Calculated properties

Task: estimate the RPBE//rev-vdW-DF2 result for the elementary step SiHI2* → SiI2* + H* on the Si termination of Mo3Si(110) at 14.8 nm⁻² N precoverage (1.35 nm² cell) (remark: the layer has a lower arrangement that the search missed; the surface itself rearranges; counts from the reactant's rearranged layer; the top may be too high, as its layer is in a higher form than the reactant's; may include a further rebuilding of the surface; the top lies below the separated reactants or products).
Answer: ΔETS relative to the clean surface (gas-phase reference for both) 0.59 eV

Q: What does r2SCAN+rVV10 give for the etch step *YF3 + *O + HF(g) + HF(g) → *YF3-F + *O-H + HF(g) (HF splitting its H-F bond over YF3 and O, with a second HF as the proton's relay) on Y2O3(111) (bixbyite), fluorinated with 9.3 F atoms per nm² (1.94 nm² cell) (remark: not checked against measurements; the surface has many forms, and lower ones may exist)?
A: The E(slab with both reactants co-adsorbed) − E(slab) − ΣE(isolated molecules) is -1.52 eV, the reaction energy ΔEr (free reactants → free products) is -0.05 eV and the ΔE (separated reactants → adsorbed products) is -1.23 eV.

Task: estimate the r2SCAN molecular dynamics result for the recoil ejection of H from the surface of hydroxylated monoclinic HfO2(001), with 7.6 bridging OH per nm² (kick along the outward normal to the H atom, which has 1 H-O bond to the surface and is outermost, 1.06 nm² cell at 0 K, one trajectory after a recoil of 6.641 eV).
Answer: local moment μ_H (within atomic spheres, t = 1.57 fs) 0.00 μB, local moment μ_H (within atomic spheres, t = 3.53 fs) 0.00 μB, local moment μ_H (within atomic spheres, t = 6.69 fs) 0.29 μB, local moment μ_H (within atomic spheres, t = 11.82 fs) 0.37 μB and local moment μ_H (within atomic spheres, t = 17.66 fs) 0.38 μB

Q: What does r2SCAN+rVV10 give for an O vacancy near the interface of HfSiO4 on Si(001) (2.7 Å into the amorphous HfSiO4 from interface 1, the upper (001) face of Si against HfSiO4, total charge 0, reaction: the O vacancy + H2 → 2 H on its cations) (remark: one path at one site in one model; the end differs between HSE06 and r2SCAN; not checked against measurements)?
A: The relative energy of the final state (zero: separated neutral site and H2 gas molecule) is -0.44 eV.

Task: estimate the r2SCAN+rVV10 result for the band of the Ti-Cl stretch of Cl bonded to Ti (one mode per cell) at the reacting site after the step TiCl4 → TiCl3* + Cl* on ruthenium(0001) carrying a quarter monolayer of oxygen in hcp hollows, (2×2) (1.0 nm² cell) (remark: the product may have lower forms).
Answer: ⟨d⟩ of the stretching bonds 2.212 Å, Cartesian spring constant between the bonded atoms along the internuclear axis 13.4 eV/Å² and proportion of the band due to the named motion 76 %

Task: estimate the RPBE//rev-vdW-DF2 result for the reaction ScCp2Cl* → Sc(cyclo[CCHCHCHCH])CpCl* + H* on Al/Sc-terminated Al3Sc(111) precovered with 10.3 Sc per nm² (2.03 nm² cell) (remark: the surface itself rearranges).
Answer: transition-state energy referenced to the vapor-phase reactant -0.78 eV

Q: What does RPBE on rescaled r2SCAN geometries give for a free-standing 0.62 nm thick (110) film of cubic CoSi (P213) (12 atomic layers, both faces Si-terminated and cut 0.58 Å above the next Co/Si layer, with 3.7 H atoms/nm² adsorbed in an ordered layer on the top face, 300 K, current along [001]) (remark: not checked against measurements; functionals differ widely on its moments)?
A: The ballistic Landauer conductance per unit width at μ − EF = -0.2 eV is 2.82 G₀/nm, the ballistic Landauer conductance per unit width at μ − EF = -0.1 eV is 2.08 G₀/nm, the ballistic Landauer conductance per unit width at μ − EF = +0.1 eV is 2.90 G₀/nm and the ballistic Landauer conductance per unit width at μ − EF = +0.2 eV is 2.83 G₀/nm.

Q: What does optB88-vdW//rev-vdW-DF2 give for the reaction Ru(Me-amd)2(CO)2* → Ru(CH3NC(CH3)NCH2)(Me-amd)(CO)2* + H* on Al/Ru-terminated RuAl(110) (Me-amd: N,N'-dimethylacetamidinate) (remark: this method puts whole depositions too far uphill)?
A: The reaction energy for separately adsorbed reactants and products is -0.60 eV.

Task: estimate the PBEsol ΔSCF on r2SCAN+rVV10 geometries result for a C atom (in C4H12NSi; bonded to 3 H and Si, and to Ta of the surface) of reacted SiMe2(NMe2)2 (split into C4H12NSi (on Ta) and C2H6N (on Ta)) on bare θ-TaN(0001), ending in Ta (coverage 1.12 per nm²) (remark: its lab check passed, but had no case like this; the surface is metastable, as it has a lower form; other products may be lower).
Answer: binding energy of the C 1s photoemission line (zero at the Fermi level, calibrated using one measured line) 283.88 eV

Q: What does binary-encounter-Bethe (BEB) theory on G0W0 levels//ωB97X-D3(BJ) give for gaseous Mg(NMe2) (name: (dimethylamido)magnesium) (remark: not checked against measurements)?
A: The total ionization cross section at an incident electron energy of 8 eV is 0.304 Å², the total ionization cross section at an incident electron energy of 10 eV is 1.30 Å², the total ionization cross section at an incident electron energy of 12 eV is 2.28 Å², the total ionization cross section at an incident electron energy of 15 eV is 3.89 Å², the total ionization cross section at an incident electron energy of 20 eV is 6.71 Å² and the total ionization cross section at an incident electron energy of 30 eV is 10.2 Å².

Q: What does r2SCAN+rVV10 give for Au(111) + 20.6 F/nm² (adsorbed on the bare surface) (0.87 nm² cell) (remark: a rebuilt layer, which a real surface needn't reach; from a provisional projection)?
A: The avg. ICOHP(Au–Au) of intact backbonds before modification (lifted surface Au bound to 4 added F) is -0.74 eV and the modified-surface mean ICOHP for the intact backbonds to Au at a lifted surface Au atom that binds 4 of the introduced F atoms is -0.07 eV.

Task: estimate the optB86b-vdW result for a bilayer of BiTeI (I-Bi-Te from the bottom) on BiTeI (Te-Bi-I from the bottom) in AbC BcA stacking (sites lettered from the bottom, anions in capitals) (remark: not checked against measurements).
Answer: valence band edge referenced to the upper vacuum level -5.638 eV and conduction band minimum relative to the top vacuum level -4.203 eV

Task: estimate the HSE06-D3(BJ)//r2SCAN+rVV10 result for the reaction Ga(dmae)* + F* + Hdmae(g) → Ga(dmae)2* + HF(g) (dmae = 2-dimethylaminoethoxide) at a top Ga atom (originally bonded to 5 F) on GaF3(01-12) at its fivefold site (2.01 nm² cell) (remark: not checked against measurements; a state may be metastable).
Answer: reaction energy ΔE for taking up the ligand -0.89 eV

Task: estimate the PBEsol ΔSCF on r2SCAN+rVV10 geometries result for a surface F atom (bonded to Si, and to Hf of the adsorbate; 0.1 Å below the adsorbate-free surface's top heavy atom) beside intact adsorbed HfF4 on (0001) surface of β-Si3N4 with 6.0 F/nm² and 6.0 NH/nm² (coverage 0.67 per nm²) (remark: its lab check passed, but had no case like this).
Answer: F 1s core-level binding energy (CLBE, from the surface's pre-adsorption vacuum level, aligned to one measured peak) 692.68 eV

Q: What does rev-vdW-DF2 give for the reaction MoO2Cl2* → MoOCl2* + O* on Mo(321) precovered with 7.2 CH3 per nm² (1.11 nm² cell) (remark: the saddle has no imaginary mode on a rigid slab; the layer rearranges into a higher form than its reference, and a lower one may exist; the search may have missed a lower arrangement of the layer)?
A: The length of the breaking Mo-O bond in the transition state is 2.91 Å, the Q_ads^TS (Bader, net) is -2.40 e and the zero-point energy correction to the forward activation energy is -0.02 eV.

Task: estimate the r2SCAN + one-dimensional multiphonon theory with HSE06 coupling result for a Cr_{B} center in zinc-blende BN (net spin 2 μB at charge +1 and 3 μB at charge 0) (remark: from an extrapolated curve; other routes probably dominate; such values missed their lab check badly, and real capture can be far faster).
Answer: σn(T = 300 K) for direct multiphonon capture of an electron at a defect of charge +1 7.5e-21 cm²